Simulation summary

Within r²SCAN+rVV10, the reaction O-H* + Hf(NEtMe)4 → O-Hf(NEtMe)3* + HNEtMe (Hf(NEtMe)4 = tetrakis(ethylmethylamido)hafnium) at a full inhibitor layer of aniline (bound by aniline + OH* → C6H6N* + H2O; 4.2 per nm²) on OH-terminated amorphous HfO$_2$ (6.7 OH nm⁻²) (slab cell with a surface area of 1.19 nm²) (remark: not checked against measurements; a surface atom is drawn up, over an unknown barrier; one patch of a glass that a learned potential made) is found to have a reaction energy (from the separated reactants to the adsorbed products) of 0.05 eV and a reaction energy (from the separated reactants to the separated products) of 0.54 eV.
Within LC-ωPBE-D3(BJ)/SMD//B3LYP-D4, HF/HCl-induced Ge–Si scission in Ge(SiH$_3$)(OH)$_2$-SiH$_3$ (a cluster mimicking SiGe) in aqueous medium (3 more waters included explicitly, 1 mol dm⁻³ etchant with its components already associated, proceeds associatively) (remark: this method missed its lab check) is found to have a Gibbs energy of the reactant complex relative to the separated reactants (25 °C) of 8.5 kJ/mol, a Gibbs energy of the first transition state relative to the separated reactants (Ge-F forms and H transfer, 25 °C) of 25.9 kJ/mol, a Gibbs energy of the intermediate relative to the separated reactants (adduct, 25 °C) of 4.6 kJ/mol, a Gibbs energy of the second transition state relative to the separated reactants (Ge-Si breaks and H transfer, 25 °C) of 161.4 kJ/mol and a Gibbs energy of the product complex relative to the separated reactants (25 °C) of -17.8 kJ/mol.
the gas-phase dissociative electron attachment e⁻ + SnMe(NH2)2 → SnMe(NH2)⁻ + NH2 was studied in B2GP-PLYP-D3(BJ)//ωB97X-D3(BJ) (remark: not checked against measurements), where its thermochemical threshold energy at 0 K equals 1.24 eV.
Within a mean-field microkinetic model on r²SCAN+rVV10//rev-vdW-DF2 (worse than guessing on published processes), thermal ALD of Rh on Rh(111) from Rh(hfac)(CO)2, then H2O2 (doses: 10 Pa for 2 s then 100 Pa for 10 s, with 5 s purges, hfac: hexafluoroacetylacetonate) (remark: this model missed its lab check; depends on steps whose barriers are unknown; the model has no sink for the precursor's carbon, so any that stays limits growth; the slab's lower magnetic state isn't used; self-limited growth) is found to have a net Rh growth per cycle (300 °C) of 3.6 atoms/nm² and a net Rh growth per cycle (400 °C) of 5.1 atoms/nm².
Within RPBE//r²SCAN+rVV10, the etch step (*O)3Si(OH) + H2O(g) + H2O(g) → (*O)2Si(OH)2 + *OH + H2O(g) (H2O breaking the Si-O back bond, with a second H2O as the proton's relay) on α-cristobalite SiO$_2$(101) with 4.9 ≡Si-OH per nm² (one OH per surface Si bearing it) (A = 1.63 nm² per surface cell) (remark: not checked against measurements; a better way to the gas may need less) is found to have a desorption energy of the gaseous product of 0.15 eV.
The reaction IMe → C5H7N2* + H* (by C-H scission; IMe = 1,3-dimethylimidazol-2-ylidene) on Mo(110) (clean surface) (slab cell with a surface area of 1.12 nm²) was studied in RPBE//r²SCAN+rVV10 (remark: not checked against measurements), where its reaction energy (from the separated reactants to the adsorbed products, with the surface annealed) equals -1.71 eV.
Within G₀W₀@r²SCAN + r²SCAN relaxation energies, the point defect $\mathrm{Hf_{C}}$ in 4H-SiC (2b site, CN = 4 (Si), d$_{avg}$ = 1.88 Å) (remark: spin-orbit coupling matters here, and is left out; less sure for a partly filled d or f shell; an unsure finite-size correction; the host's gap may be too narrow; not converged with the cell's size; not checked against measurements) is found to have a transition level above valence band (+3/+2) of 0.31 eV.
Within r²SCAN-D4//ωB97X-D3(BJ), the gas-phase dissociative electron attachment e⁻ + HfCl3(NHtBu) → HfCl3 + NHtBu⁻ (remark: not checked against measurements) is found to have a thermochemical threshold energy at 0 K of 3.73 eV.
Within r²SCAN-D4//ωB97X-D3(BJ), the gas-phase ion-pair formation e⁻ + Ti(NH2)(NMe2)2 → Ti(NMe2)2⁺ + NH2⁻ + e⁻ (remark: not checked against measurements) is found to have a thermochemical threshold energy at 0 K of 9.21 eV.
Within DD-PBE0, one Cl atom replacing one O atom in a-InGaZnO$_4$ (Fermi level at the CB minimum, reservoirs ½Cl$_2$ and ½O$_2$) (remark: a learned potential made the glass; not checked against measurements; some of its traps are shallow in r2SCAN, and may ionise in a larger cell) is found to have a standard deviation over sites of the formation energy (charge -1) of 0.65 eV.
Within LDA, polar orthorhombic (Pca21) HfO2 with Ba on 3.12% of the cation sites and compensating vacancies on 1.56% of the O sites (stress-free, one quasi-random Hf31BaO63 cell) (remark: not checked against measurements) is found to have a lattice constant a of 5.202 Å, a lattice constant b of 4.979 Å and a lattice constant c of 5.023 Å.
Within r²SCAN ΔSCF, the ($\mathrm{F_{O}}$–$\mathrm{F_{i}}$) defect complex in baddeleyite (ZrO$_2$) (charge 0, on the O site with 3 Zr at 2.05 to 2.16 Å, atom: F with 3 Zr at 2.20 to 2.35 Å, 1 F at 2.24 Å and 5 O at 2.39 to 2.63 Å, part of the defect) (remark: such values missed their lab check, which had only other elements) is found to have a core-level F 1s binding-energy shift (relative to F on O's site at charge +1) of -1.03 eV, an initial-state part of the F 1s shift (relative to F on O's site at charge +1) of -0.93 eV and a final-state (screening) part of the F 1s shift (relative to F on O's site at charge +1) of -0.10 eV.